Calculated properties

We ran PBEsol on Zr2Ta3C5 (space group I4/mmm) and found that its formation energy from the elements is -0.78 eV per atom.

When a neutral missing Ba atom (next to 8 Ba, 3 Ge and 4 Sn) in ordered BaSn0.5Ge0.5 (space group P21/m) (32-atom supercell, referenced to the pure elements) is calculated with PBEsol, the E_form is 2.32 eV.

We ran HSE12s on a (11-20) film of Fe6Co (about 10 Å thick ({321} on the underlying cubic axes), with Al for the outermost Fe) and found that its computed E_gap is 0.00 eV.

When C substituting for N in AgH3NBr (space group P21/m) (1 of 12 replaced) is calculated with optB88-vdW, the M_tot per cell is 1 Bohr magnetons and the largest local spin magnetic moment μ_spin is 0.249 Bohr magnetons.